Calculated properties

Compound & Space group & Case & Method & Result & measured \\
\hline
LuBiTeO6 & No. 19 & temperature: 300 & Boltzmann equation in r²SCAN & average κ_L (r2SCAN, 300 K) 2.21 W/(m·K); κ_lat along the lowest-conductivity axis (T = 300 K, BTE, r²SCAN) 2.10 W/(m·K); κ_L,max/κ_L,min at 300 K (r2SCAN, BTE) 1.09; mean fractional phonon linewidth ⟨Γ/ω⟩ at T = 300 K from r²SCAN 2.4 %; wave-like tunneling fraction of the lattice thermal conductivity at 300 K from the Boltzmann transport equation with r2SCAN 16.35 % & - \\
Zn2W3O8 & No. 186 & temperature: 300 & Boltzmann equation in r²SCAN & average κ_L (r2SCAN, 300 K) 11.9 W/(m·K); κ_lat along the lowest-conductivity axis (T = 300 K, BTE, r²SCAN) 6.97 W/(m·K); κ_L,max/κ_L,min at 300 K (r2SCAN, BTE) 2.06; ⟨Γ/ω⟩ (phonon BTE, r2SCAN, 300 K) 1.10 %; wave-like tunneling fraction of the lattice thermal conductivity at 300 K from the Boltzmann transport equation with r2SCAN 2.00 % & - \\
CsIn(TeO3)BrCl & No. 2 & temperature: 300 & Boltzmann equation in r²SCAN & average κ_L (r2SCAN, 300 K) 0.50 W/(m·K); κ_lat along the lowest-conductivity axis (T = 300 K, BTE, r²SCAN) 0.34 W/(m·K); κ_L,max/κ_L,min at 300 K (r2SCAN, BTE) 2.10; ⟨Γ/ω⟩ (phonon BTE, r2SCAN, 300 K) 6.53 %; wave-like tunneling fraction of the lattice thermal conductivity at 300 K from the Boltzmann transport equation with r2SCAN 34.17 % & - \\
NaLuO2 & No. 166 & temperature: 300 & Boltzmann equation in r²SCAN & average κ_L (r2SCAN, 300 K) 10.9 W/(m·K); κ_lat along the lowest-conductivity axis (T = 300 K, BTE, r²SCAN) 5.06 W/(m·K); κ_L,max/κ_L,min at 300 K (r2SCAN, BTE) 2.73; ⟨Γ/ω⟩ (phonon BTE, r2SCAN, 300 K) 2.41 %; wave-like tunneling fraction of the lattice thermal conductivity at 300 K from the Boltzmann transport equation with r2SCAN 1.54 % & - \\
CsNb3O8 & No. 63 & temperature: 300 & Boltzmann equation in r²SCAN & average κ_L (r2SCAN, 300 K) 2.55 W/(m·K); κ_lat along the lowest-conductivity axis (T = 300 K, BTE, r²SCAN) 1.00 W/(m·K); κ_L,max/κ_L,min at 300 K (r2SCAN, BTE) 4.65; ⟨Γ/ω⟩ (phonon BTE, r2SCAN, 300 K) 2.78 %; wave-like tunneling fraction of the lattice thermal conductivity at 300 K from the Boltzmann transport equation with r2SCAN 12.71 % & - \\
ZnBe2O3 & No. 36 & temperature: 300 & Boltzmann equation in r²SCAN & average κ_L (r2SCAN, 300 K) 32.3 W/(m·K); κ_lat along the lowest-conductivity axis (T = 300 K, BTE, r²SCAN) 29.80 W/(m·K); κ_L,max/κ_L,min at 300 K (r2SCAN, BTE) 1.16; ⟨Γ/ω⟩ (phonon BTE, r2SCAN, 300 K) 0.77 %; wave-like tunneling fraction of the lattice thermal conductivity at 300 K from the Boltzmann transport equation with r2SCAN 1.17 % & - \\
PdPo7O16 & C2 & temperature: 300 & Boltzmann equation in r²SCAN & average κ_L (r2SCAN, 300 K) 1.49 W/(m·K); κ_lat along the lowest-conductivity axis (T = 300 K, BTE, r²SCAN) 1.39 W/(m·K); κ_L,max/κ_L,min at 300 K (r2SCAN, BTE) 1.20; mean fractional phonon linewidth ⟨Γ/ω⟩ at T = 300 K from r²SCAN 3.5 %; wave-like tunneling fraction of the lattice thermal conductivity at 300 K from the Boltzmann transport equation with r2SCAN 40.65 % & - \\
Cs6K4Pd3Pt2C10 & No. 1 & temperature: 300 & Boltzmann equation in r²SCAN & average κ_L (r2SCAN, 300 K) 2.36 W/(m·K); κ_lat along the lowest-conductivity axis (T = 300 K, BTE, r²SCAN) 0.52 W/(m·K); κ_L,max/κ_L,min at 300 K (r2SCAN, BTE) 11.46; ⟨Γ/ω⟩ (phonon BTE, r2SCAN, 300 K) 5.01 %; wave-like tunneling fraction of the lattice thermal conductivity at 300 K from the Boltzmann transport equation with r2SCAN 23.80 % & - \\
ZnBe15O16 & No. 160 & temperature: 300 & Boltzmann equation in r²SCAN & average κ_L (r2SCAN, 300 K) 135.7 W/(m·K); ⟨Γ/ω⟩ (phonon BTE, r2SCAN, 300 K) 0.25 %; wave-like tunneling fraction of the lattice thermal conductivity at 300 K from the Boltzmann transport equation with r2SCAN 2.22 % & - \\
Ga3Rh5O12 & R3 & temperature: 300 & Boltzmann equation in r²SCAN & average κ_L (r2SCAN, 300 K) 19.6 W/(m·K); κ_lat along the lowest-conductivity axis (T = 300 K, BTE, r²SCAN) 18.11 W/(m·K); κ_L,max/κ_L,min at 300 K (r2SCAN, BTE) 1.12; ⟨Γ/ω⟩ (phonon BTE, r2SCAN, 300 K) 0.98 %; wave-like tunneling fraction of the lattice thermal conductivity at 300 K from the Boltzmann transport equation with r2SCAN 1.93 % & - \\
ErWB4 & No. 55 & temperature: 300 & Boltzmann equation in r²SCAN & average κ_L (r2SCAN, 300 K) 36.0 W/(m·K); κ_lat along the lowest-conductivity axis (T = 300 K, BTE, r²SCAN) 31.10 W/(m·K); κ_L,max/κ_L,min at 300 K (r2SCAN, BTE) 1.33; ⟨Γ/ω⟩ (phonon BTE, r2SCAN, 300 K) 0.35 %; wave-like tunneling fraction of the lattice thermal conductivity at 300 K from the Boltzmann transport equation with r2SCAN 0.79 % & - \\
GaSiCN & P3m1 & temperature: 300 & Boltzmann equation in r²SCAN & average κ_L (r2SCAN, 300 K) 199.5 W/(m·K); κ_lat along the lowest-conductivity axis (T = 300 K, BTE, r²SCAN) 172.82 W/(m·K); κ_L,max/κ_L,min at 300 K (r2SCAN, BTE) 1.23; ⟨Γ/ω⟩ (phonon BTE, r2SCAN, 300 K) 0.30 %; wave-like tunneling fraction of the lattice thermal conductivity at 300 K from the Boltzmann transport equation with r2SCAN 0.00 % & - \\
AlSiCN & P3m1 & temperature: 300 & Boltzmann equation in r²SCAN & average κ_L (r2SCAN, 300 K) 288.4 W/(m·K); κ_lat along the lowest-conductivity axis (T = 300 K, BTE, r²SCAN) 227.04 W/(m·K); κ_L,max/κ_L,min at 300 K (r2SCAN, BTE) 1.41; ⟨Γ/ω⟩ (phonon BTE, r2SCAN, 300 K) 0.19 %; wave-like tunneling fraction of the lattice thermal conductivity at 300 K from the Boltzmann transport equation with r2SCAN 0.02 % & - \\
MgW2O6 & No. 136 & temperature: 300 & Boltzmann equation in r²SCAN & average κ_L (r2SCAN, 300 K) 9.4 W/(m·K); κ_lat along the lowest-conductivity axis (T = 300 K, BTE, r²SCAN) 8.45 W/(m·K); κ_L,max/κ_L,min at 300 K (r2SCAN, BTE) 1.17; ⟨Γ/ω⟩ (phonon BTE, r2SCAN, 300 K) 2.16 %; wave-like tunneling fraction of the lattice thermal conductivity at 300 K from the Boltzmann transport equation with r2SCAN 4.17 % & - \\
FrNb3O8 & R-3c & temperature: 300 & Boltzmann equation in r²SCAN & average κ_L (r2SCAN, 300 K) 1.39 W/(m·K); κ_lat along the lowest-conductivity axis (T = 300 K, BTE, r²SCAN) 1.10 W/(m·K); κ_L,max/κ_L,min at 300 K (r2SCAN, BTE) 1.78; ⟨Γ/ω⟩ (phonon BTE, r2SCAN, 300 K) 3.56 %; wave-like tunneling fraction of the lattice thermal conductivity at 300 K from the Boltzmann transport equation with r2SCAN 19.22 % & - \\
BePt4S5 & No. 119 & temperature: 300 & Boltzmann equation in r²SCAN & average κ_L (r2SCAN, 300 K) 47.5 W/(m·K); κ_lat along the lowest-conductivity axis (T = 300 K, BTE, r²SCAN) 24.19 W/(m·K); κ_L,max/κ_L,min at 300 K (r2SCAN, BTE) 2.45; ⟨Γ/ω⟩ (phonon BTE, r2SCAN, 300 K) 0.30 %; wave-like tunneling fraction of the lattice thermal conductivity at 300 K from the Boltzmann transport equation with r2SCAN 0.00 % & - \\
GaGe8As & No. 44 & temperature: 300 & Boltzmann equation in r²SCAN & average κ_L (r2SCAN, 300 K) 39.7 W/(m·K); κ_lat along the lowest-conductivity axis (T = 300 K, BTE, r²SCAN) 35.70 W/(m·K); κ_L,max/κ_L,min at 300 K (r2SCAN, BTE) 1.21; ⟨Γ/ω⟩ (phonon BTE, r2SCAN, 300 K) 0.45 %; wave-like tunneling fraction of the lattice thermal conductivity at 300 K from the Boltzmann transport equation with r2SCAN 1.94 % & - \\
Al2SnTe & No. 122 & temperature: 300 & Boltzmann equation in r²SCAN & average κ_L (r2SCAN, 300 K) 18.0 W/(m·K); κ_lat along the lowest-conductivity axis (T = 300 K, BTE, r²SCAN) 16.42 W/(m·K); κ_L,max/κ_L,min at 300 K (r2SCAN, BTE) 1.14; ⟨Γ/ω⟩ (phonon BTE, r2SCAN, 300 K) 0.70 %; wave-like tunneling fraction of the lattice thermal conductivity at 300 K from the Boltzmann transport equation with r2SCAN 0.88 % & - \\
ZnBe4Te5 & I-4m2 & temperature: 300 & Boltzmann equation in r²SCAN & average κ_L (r2SCAN, 300 K) 24.2 W/(m·K); κ_lat along the lowest-conductivity axis (T = 300 K, BTE, r²SCAN) 14.18 W/(m·K); κ_L,max/κ_L,min at 300 K (r2SCAN, BTE) 2.06; ⟨Γ/ω⟩ (phonon BTE, r2SCAN, 300 K) 0.40 %; wave-like tunneling fraction of the lattice thermal conductivity at 300 K from the Boltzmann transport equation with r2SCAN 0.00 % & - \\
elpasolite Cs2NaYF6 & - & temperature: 300 & Boltzmann equation in r²SCAN & average κ_L (r2SCAN, 300 K) 1 W/(m·K); κ_lat along the lowest-conductivity axis (T = 300 K, BTE, r²SCAN) 1.00 W/(m·K); κ_L,max/κ_L,min at 300 K (r2SCAN, BTE) 1.00; ⟨Γ/ω⟩ (phonon BTE, r2SCAN, 300 K) 6.20 %; wave-like tunneling fraction of the lattice thermal conductivity at 300 K from the Boltzmann transport equation with r2SCAN 22.00 % & - \\
Si3N4 & No. 143 & temperature: 300 & Boltzmann equation in r²SCAN & average κ_L (r2SCAN, 300 K) 121.4 W/(m·K); κ_lat along the lowest-conductivity axis (T = 300 K, BTE, r²SCAN) 114.88 W/(m·K); κ_L,max/κ_L,min at 300 K (r2SCAN, BTE) 1.17; ⟨Γ/ω⟩ (phonon BTE, r2SCAN, 300 K) 0.18 %; wave-like tunneling fraction of the lattice thermal conductivity at 300 K from the Boltzmann transport equation with r2SCAN 0.32 % & Si3N4 (β, P63/m): thermal conductivity 0.3 W/(cm K) (ceramic, 298 K, hot-pressed) \\
Rb8Ta6O19 & No. 87 & temperature: 300 & Boltzmann equation in r²SCAN & average κ_L (r2SCAN, 300 K) 0.59 W/(m·K); κ_lat along the lowest-conductivity axis (T = 300 K, BTE, r²SCAN) 0.57 W/(m·K); κ_L,max/κ_L,min at 300 K (r2SCAN, BTE) 1.08; ⟨Γ/ω⟩ (phonon BTE, r2SCAN, 300 K) 3.60 %; wave-like tunneling fraction of the lattice thermal conductivity at 300 K from the Boltzmann transport equation with r2SCAN 30.00 % & - \\
PbTiTeO6 & No. 33 & temperature: 300 & Boltzmann equation in r²SCAN & average κ_L (r2SCAN, 300 K) 2.59 W/(m·K); κ_lat along the lowest-conductivity axis (T = 300 K, BTE, r²SCAN) 1.97 W/(m·K); κ_L,max/κ_L,min at 300 K (r2SCAN, BTE) 1.89; mean fractional phonon linewidth ⟨Γ/ω⟩ at T = 300 K from r²SCAN 2.5 %; wave-like tunneling fraction of the lattice thermal conductivity at 300 K from the Boltzmann transport equation with r2SCAN 23.01 % & - \\
Cs3K3Pd2PtC6 & No. 5 & temperature: 300 & Boltzmann equation in r²SCAN & average κ_L (r2SCAN, 300 K) 1.76 W/(m·K); κ_lat along the lowest-conductivity axis (T = 300 K, BTE, r²SCAN) 0.48 W/(m·K); κ_L,max/κ_L,min at 300 K (r2SCAN, BTE) 5.23; ⟨Γ/ω⟩ (phonon BTE, r2SCAN, 300 K) 4.37 %; wave-like tunneling fraction of the lattice thermal conductivity at 300 K from the Boltzmann transport equation with r2SCAN 34.23 % & - \\